Computed values

Li2Tl2GeTe4 (Fmm2) by AMSET without the carriers' screening of phonons (r2SCAN's bands fitted to HSE06's, with spin-orbit coupling) → share of polar phonons in the pure crystal's scattering of electrons at 600 K 98 %, ratio of the best axis's peak power factor with electrons at 600 K by AMSET to the worst axis's at that doping 1.5, peak power factor with electrons at 600 K by AMSET along the best axis 7.4 μW/(cm K²), conductivity with 10¹⁹ electrons per cm³ at 600 K by AMSET 17 S/cm, mobility with 10¹⁹ electrons per cm³ at 600 K by AMSET 11 cm²/(V s)
Rb2Zn5As4 (Cmcm) by AMSET without the carriers' screening of phonons (r2SCAN's bands fitted to HSE06's, with spin-orbit coupling) → share of polar phonons in the pure crystal's scattering of electrons at 600 K 97 %, ratio of the best axis's peak power factor with electrons at 600 K by AMSET to the worst axis's at that doping 1.3, peak power factor with electrons at 600 K by AMSET along the best axis 11.0 μW/(cm K²), conductivity with 10¹⁹ electrons per cm³ at 600 K by AMSET 154 S/cm, mobility with 10¹⁹ electrons per cm³ at 600 K by AMSET 96 cm²/(V s)
La2PdSe3 (Pnma) by AMSET without the carriers' screening of phonons (r2SCAN's bands fitted to HSE06's, with spin-orbit coupling) → share of polar phonons in the pure crystal's scattering of electrons at 600 K 97 %, ratio of the best axis's peak power factor with electrons at 600 K by AMSET to the worst axis's at that doping 9.1, peak power factor with electrons at 600 K by AMSET along the best axis 10.9 μW/(cm K²), conductivity with 10¹⁹ electrons per cm³ at 600 K by AMSET 12 S/cm, mobility with 10¹⁹ electrons per cm³ at 600 K by AMSET 7 cm²/(V s)
wurtz-stannite Ag2CdSiS4 by AMSET without the carriers' screening of phonons (r2SCAN's bands fitted to HSE06's, with spin-orbit coupling) → share of polar phonons in the pure crystal's scattering of electrons at 600 K 93 %, ratio of the best axis's peak power factor with electrons at 600 K by AMSET to the worst axis's at that doping 1.2, peak power factor with electrons at 600 K by AMSET along the best axis 3.8 μW/(cm K²), conductivity with 10¹⁹ electrons per cm³ at 600 K by AMSET 71 S/cm, mobility with 10¹⁹ electrons per cm³ at 600 K by AMSET 44 cm²/(V s)
Na5InS4 (P21/m) by AMSET without the carriers' screening of phonons (r2SCAN's bands fitted to HSE06's, with spin-orbit coupling) → share of polar phonons in the pure crystal's scattering of electrons at 600 K 100 %, ratio of the best axis's peak power factor with electrons at 600 K by AMSET to the worst axis's at that doping 1.3, peak power factor with electrons at 600 K by AMSET along the best axis 1.9 μW/(cm K²), conductivity with 10¹⁹ electrons per cm³ at 600 K by AMSET 23 S/cm, mobility with 10¹⁹ electrons per cm³ at 600 K by AMSET 15 cm²/(V s)
HgAlSbTe (R3m) by AMSET without the carriers' screening of phonons (r2SCAN's bands fitted to HSE06's, with spin-orbit coupling) → share of polar phonons in the pure crystal's scattering of electrons at 600 K 96 %, ratio of the best axis's peak power factor with electrons at 600 K by AMSET to the worst axis's at that doping 1.3, peak power factor with electrons at 600 K by AMSET along the best axis 6.2 μW/(cm K²), conductivity with 10¹⁹ electrons per cm³ at 600 K by AMSET 495 S/cm, mobility with 10¹⁹ electrons per cm³ at 600 K by AMSET 309 cm²/(V s)
lithium calcium germanate (Li2CaGeO4) (I-42m) by AMSET without the carriers' screening of phonons (r2SCAN's bands fitted to HSE06's, with spin-orbit coupling) → share of polar phonons in the pure crystal's scattering of electrons at 600 K 90 %, ratio of the best axis's peak power factor with electrons at 600 K by AMSET to the worst axis's at that doping 1.3, peak power factor with electrons at 600 K by AMSET along the best axis 1.8 μW/(cm K²), conductivity with 10¹⁹ electrons per cm³ at 600 K by AMSET 15 S/cm, mobility with 10¹⁹ electrons per cm³ at 600 K by AMSET 9 cm²/(V s)
ottemannite Sn2S3 (Pnma) by AMSET without the carriers' screening of phonons (r2SCAN's bands fitted to HSE06's, with spin-orbit coupling) → share of polar phonons in the pure crystal's scattering of electrons at 600 K 93 %, ratio of the best axis's peak power factor with electrons at 600 K by AMSET to the worst axis's at that doping 2.5, peak power factor with electrons at 600 K by AMSET along the best axis 21.6 μW/(cm K²), conductivity with 10¹⁹ electrons per cm³ at 600 K by AMSET 19 S/cm, mobility with 10¹⁹ electrons per cm³ at 600 K by AMSET 12 cm²/(V s)
AgAlGeTe4 (I-4) by AMSET without the carriers' screening of phonons (r2SCAN's bands fitted to HSE06's, with spin-orbit coupling) → share of polar phonons in the pure crystal's scattering of electrons at 600 K 98 %, ratio of the best axis's peak power factor with electrons at 600 K by AMSET to the worst axis's at that doping 1.6, peak power factor with electrons at 600 K by AMSET along the best axis 13.0 μW/(cm K²), conductivity with 10¹⁹ electrons per cm³ at 600 K by AMSET 92 S/cm, mobility with 10¹⁹ electrons per cm³ at 600 K by AMSET 58 cm²/(V s)
Li2CuSb (F-43m) by AMSET without the carriers' screening of phonons (r2SCAN's bands fitted to HSE06's, with spin-orbit coupling) → share of polar phonons in the pure crystal's scattering of electrons at 600 K 87 %, ratio of the best axis's peak power factor with electrons at 600 K by AMSET to the worst axis's at that doping 1.0, peak power factor with electrons at 600 K by AMSET along the best axis 26.5 μW/(cm K²), conductivity with 10¹⁹ electrons per cm³ at 600 K by AMSET 75 S/cm, mobility with 10¹⁹ electrons per cm³ at 600 K by AMSET 47 cm²/(V s)
Zn2TeS (Cm) by AMSET without the carriers' screening of phonons (r2SCAN's bands fitted to HSE06's, with spin-orbit coupling) → share of polar phonons in the pure crystal's scattering of electrons at 600 K 96 %, ratio of the best axis's peak power factor with electrons at 600 K by AMSET to the worst axis's at that doping 1.0, peak power factor with electrons at 600 K by AMSET along the best axis 4.7 μW/(cm K²), conductivity with 10¹⁹ electrons per cm³ at 600 K by AMSET 143 S/cm, mobility with 10¹⁹ electrons per cm³ at 600 K by AMSET 89 cm²/(V s)
BaSnS2 (P21/c) by AMSET without the carriers' screening of phonons (r2SCAN's bands fitted to HSE06's, with spin-orbit coupling) → share of polar phonons in the pure crystal's scattering of electrons at 600 K 96 %, ratio of the best axis's peak power factor with electrons at 600 K by AMSET to the worst axis's at that doping 6.1, peak power factor with electrons at 600 K by AMSET along the best axis 10.8 μW/(cm K²), conductivity with 10¹⁹ electrons per cm³ at 600 K by AMSET 12 S/cm, mobility with 10¹⁹ electrons per cm³ at 600 K by AMSET 7 cm²/(V s)
MgHgCd2Te4 (I-42m) by AMSET without the carriers' screening of phonons (r2SCAN's bands fitted to HSE06's, with spin-orbit coupling) → share of polar phonons in the pure crystal's scattering of electrons at 600 K 97 %, ratio of the best axis's peak power factor with electrons at 600 K by AMSET to the worst axis's at that doping 1.1, peak power factor with electrons at 600 K by AMSET along the best axis 3.6 μW/(cm K²), conductivity with 10¹⁹ electrons per cm³ at 600 K by AMSET 182 S/cm, mobility with 10¹⁹ electrons per cm³ at 600 K by AMSET 113 cm²/(V s)
Na2ZnO2 (P21/c) by AMSET without the carriers' screening of phonons (r2SCAN's bands fitted to HSE06's, with spin-orbit coupling) → share of polar phonons in the pure crystal's scattering of electrons at 600 K 100 %, ratio of the best axis's peak power factor with electrons at 600 K by AMSET to the worst axis's at that doping 1.0, peak power factor with electrons at 600 K by AMSET along the best axis 1.6 μW/(cm K²), conductivity with 10¹⁹ electrons per cm³ at 600 K by AMSET 22 S/cm, mobility with 10¹⁹ electrons per cm³ at 600 K by AMSET 14 cm²/(V s)
In2TeSe (P-6m2) by AMSET without the carriers' screening of phonons (r2SCAN's bands fitted to HSE06's, with spin-orbit coupling) → share of polar phonons in the pure crystal's scattering of electrons at 600 K 93 %, ratio of the best axis's peak power factor with electrons at 600 K by AMSET to the worst axis's at that doping 1.1, peak power factor with electrons at 600 K by AMSET along the best axis 4.9 μW/(cm K²), conductivity with 10¹⁹ electrons per cm³ at 600 K by AMSET 248 S/cm, mobility with 10¹⁹ electrons per cm³ at 600 K by AMSET 155 cm²/(V s)
OsSbTe (P21/c) by AMSET without the carriers' screening of phonons (r2SCAN's bands fitted to HSE06's, with spin-orbit coupling) → share of polar phonons in the pure crystal's scattering of electrons at 600 K 83 %, ratio of the best axis's peak power factor with electrons at 600 K by AMSET to the worst axis's at that doping 2.6, peak power factor with electrons at 600 K by AMSET along the best axis 26.8 μW/(cm K²), conductivity with 10¹⁹ electrons per cm³ at 600 K by AMSET 10 S/cm, mobility with 10¹⁹ electrons per cm³ at 600 K by AMSET 6 cm²/(V s)
Zn2Si2AsP3 (C2) by AMSET without the carriers' screening of phonons (r2SCAN's bands fitted to HSE06's, with spin-orbit coupling) → share of polar phonons in the pure crystal's scattering of electrons at 600 K 90 %, ratio of the best axis's peak power factor with electrons at 600 K by AMSET to the worst axis's at that doping 1.2, peak power factor with electrons at 600 K by AMSET along the best axis 43.6 μW/(cm K²), conductivity with 10¹⁹ electrons per cm³ at 600 K by AMSET 140 S/cm, mobility with 10¹⁹ electrons per cm³ at 600 K by AMSET 87 cm²/(V s)
ZnSc2Se4 (Fd-3m) by AMSET without the carriers' screening of phonons (r2SCAN's bands fitted to HSE06's, with spin-orbit coupling) → share of polar phonons in the pure crystal's scattering of electrons at 600 K 100 %, ratio of the best axis's peak power factor with electrons at 600 K by AMSET to the worst axis's at that doping 1.0, peak power factor with electrons at 600 K by AMSET along the best axis 4.0 μW/(cm K²), conductivity with 10¹⁹ electrons per cm³ at 600 K by AMSET 70 S/cm, mobility with 10¹⁹ electrons per cm³ at 600 K by AMSET 43 cm²/(V s)
SrBi2Se4 (R-3m) by AMSET without the carriers' screening of phonons (r2SCAN's bands fitted to HSE06's, with spin-orbit coupling) → share of polar phonons in the pure crystal's scattering of electrons at 600 K 98 %, ratio of the best axis's peak power factor with electrons at 600 K by AMSET to the worst axis's at that doping 5.3, peak power factor with electrons at 600 K by AMSET along the best axis 3.4 μW/(cm K²), conductivity with 10¹⁹ electrons per cm³ at 600 K by AMSET 82 S/cm, mobility with 10¹⁹ electrons per cm³ at 600 K by AMSET 51 cm²/(V s)
AgCd2AlS4 (I-42m) by AMSET without the carriers' screening of phonons (r2SCAN's bands fitted to HSE06's, with spin-orbit coupling) → share of polar phonons in the pure crystal's scattering of electrons at 600 K 94 %, ratio of the best axis's peak power factor with electrons at 600 K by AMSET to the worst axis's at that doping 1.0, peak power factor with electrons at 600 K by AMSET along the best axis 3.4 μW/(cm K²), conductivity with 10¹⁹ electrons per cm³ at 600 K by AMSET 78 S/cm, mobility with 10¹⁹ electrons per cm³ at 600 K by AMSET 48 cm²/(V s)
Ge3P4 (P-43m) by AMSET without the carriers' screening of phonons (r2SCAN's bands fitted to HSE06's, with spin-orbit coupling) → share of polar phonons in the pure crystal's scattering of electrons at 600 K 90 %, ratio of the best axis's peak power factor with electrons at 600 K by AMSET to the worst axis's at that doping 1.0, peak power factor with electrons at 600 K by AMSET along the best axis 48.3 μW/(cm K²), conductivity with 10¹⁹ electrons per cm³ at 600 K by AMSET 315 S/cm, mobility with 10¹⁹ electrons per cm³ at 600 K by AMSET 197 cm²/(V s)
Ba2SnTe3 (C2/c) by AMSET without the carriers' screening of phonons (r2SCAN's bands fitted to HSE06's, with spin-orbit coupling) → share of polar phonons in the pure crystal's scattering of electrons at 600 K 94 %, ratio of the best axis's peak power factor with electrons at 600 K by AMSET to the worst axis's at that doping 7.9, peak power factor with electrons at 600 K by AMSET along the best axis 24.8 μW/(cm K²), conductivity with 10¹⁹ electrons per cm³ at 600 K by AMSET 21 S/cm, mobility with 10¹⁹ electrons per cm³ at 600 K by AMSET 13 cm²/(V s)
Y2Te3 (Fddd) by AMSET without the carriers' screening of phonons (r2SCAN's bands fitted to HSE06's, with spin-orbit coupling) → share of polar phonons in the pure crystal's scattering of electrons at 600 K 97 %, ratio of the best axis's peak power factor with electrons at 600 K by AMSET to the worst axis's at that doping 1.2, peak power factor with electrons at 600 K by AMSET along the best axis 15.5 μW/(cm K²), conductivity with 10¹⁹ electrons per cm³ at 600 K by AMSET 43 S/cm, mobility with 10¹⁹ electrons per cm³ at 600 K by AMSET 27 cm²/(V s)
ZnGa2S4 (P-42m) by AMSET without the carriers' screening of phonons (r2SCAN's bands fitted to HSE06's, with spin-orbit coupling) → share of polar phonons in the pure crystal's scattering of electrons at 600 K 96 %, ratio of the best axis's peak power factor with electrons at 600 K by AMSET to the worst axis's at that doping 1.1, peak power factor with electrons at 600 K by AMSET along the best axis 3.9 μW/(cm K²), conductivity with 10¹⁹ electrons per cm³ at 600 K by AMSET 68 S/cm, mobility with 10¹⁹ electrons per cm³ at 600 K by AMSET 42 cm²/(V s)
lithium tetracyanoborate (LiBC4N4) (P-43m) by AMSET without the carriers' screening of phonons (r2SCAN's bands fitted to HSE06's, with spin-orbit coupling) → share of polar phonons in the pure crystal's scattering of electrons at 600 K 94 %, ratio of the best axis's peak power factor with electrons at 600 K by AMSET to the worst axis's at that doping 1.0, peak power factor with electrons at 600 K by AMSET along the best axis 5.0 μW/(cm K²), conductivity with 10¹⁹ electrons per cm³ at 600 K by AMSET 1 S/cm, mobility with 10¹⁹ electrons per cm³ at 600 K by AMSET 1 cm²/(V s)
NaLuTe2 (R-3m) by AMSET without the carriers' screening of phonons (r2SCAN's bands fitted to HSE06's, with spin-orbit coupling) → share of polar phonons in the pure crystal's scattering of electrons at 600 K 98 %, ratio of the best axis's peak power factor with electrons at 600 K by AMSET to the worst axis's at that doping 3.2, peak power factor with electrons at 600 K by AMSET along the best axis 16.6 μW/(cm K²), conductivity with 10¹⁹ electrons per cm³ at 600 K by AMSET 23 S/cm, mobility with 10¹⁹ electrons per cm³ at 600 K by AMSET 14 cm²/(V s)
RhSnS (P21/c) by AMSET without the carriers' screening of phonons (r2SCAN's bands fitted to HSE06's, with spin-orbit coupling) → share of polar phonons in the pure crystal's scattering of electrons at 600 K 88 %, ratio of the best axis's peak power factor with electrons at 600 K by AMSET to the worst axis's at that doping 1.8, peak power factor with electrons at 600 K by AMSET along the best axis 48.6 μW/(cm K²), conductivity with 10¹⁹ electrons per cm³ at 600 K by AMSET 19 S/cm, mobility with 10¹⁹ electrons per cm³ at 600 K by AMSET 11 cm²/(V s)
Ag2MgGeO4 (I-4) by AMSET without the carriers' screening of phonons (r2SCAN's bands fitted to HSE06's, with spin-orbit coupling) → share of polar phonons in the pure crystal's scattering of electrons at 600 K 94 %, ratio of the best axis's peak power factor with electrons at 600 K by AMSET to the worst axis's at that doping 1.1, peak power factor with electrons at 600 K by AMSET along the best axis 2.2 μW/(cm K²), conductivity with 10¹⁹ electrons per cm³ at 600 K by AMSET 25 S/cm, mobility with 10¹⁹ electrons per cm³ at 600 K by AMSET 16 cm²/(V s)
MgBeSn2P4 (I-4) by AMSET without the carriers' screening of phonons (r2SCAN's bands fitted to HSE06's, with spin-orbit coupling) → share of polar phonons in the pure crystal's scattering of electrons at 600 K 91 %, ratio of the best axis's peak power factor with electrons at 600 K by AMSET to the worst axis's at that doping 3.5, peak power factor with electrons at 600 K by AMSET along the best axis 54.6 μW/(cm K²), conductivity with 10¹⁹ electrons per cm³ at 600 K by AMSET 90 S/cm, mobility with 10¹⁹ electrons per cm³ at 600 K by AMSET 56 cm²/(V s)
MgHg2S3 (Imm2) by AMSET without the carriers' screening of phonons (r2SCAN's bands fitted to HSE06's, with spin-orbit coupling) → share of polar phonons in the pure crystal's scattering of electrons at 600 K 96 %, ratio of the best axis's peak power factor with electrons at 600 K by AMSET to the worst axis's at that doping 1.1, peak power factor with electrons at 600 K by AMSET along the best axis 2.9 μW/(cm K²), conductivity with 10¹⁹ electrons per cm³ at 600 K by AMSET 86 S/cm, mobility with 10¹⁹ electrons per cm³ at 600 K by AMSET 54 cm²/(V s)
Ca9Sn3O2 (P-3m1) by AMSET without the carriers' screening of phonons (r2SCAN's bands fitted to HSE06's, with spin-orbit coupling) → share of polar phonons in the pure crystal's scattering of electrons at 600 K 97 %, ratio of the best axis's peak power factor with electrons at 600 K by AMSET to the worst axis's at that doping 1.0, peak power factor with electrons at 600 K by AMSET along the best axis 17.3 μW/(cm K²), conductivity with 10¹⁹ electrons per cm³ at 600 K by AMSET 222 S/cm, mobility with 10¹⁹ electrons per cm³ at 600 K by AMSET 138 cm²/(V s)
wurtzite-stannite Cu2CdGeS4 (Pmn21) by AMSET without the carriers' screening of phonons (r2SCAN's bands fitted to HSE06's, with spin-orbit coupling) → share of polar phonons in the pure crystal's scattering of electrons at 600 K 93 %, ratio of the best axis's peak power factor with electrons at 600 K by AMSET to the worst axis's at that doping 1.2, peak power factor with electrons at 600 K by AMSET along the best axis 6.5 μW/(cm K²), conductivity with 10¹⁹ electrons per cm³ at 600 K by AMSET 163 S/cm, mobility with 10¹⁹ electrons per cm³ at 600 K by AMSET 102 cm²/(V s)